DFT results

* K2MnCl4Br2 in I4/mmm, Re_Mn, substituted fraction x = 1/4: r²SCAN energy of substitution 1.4 eV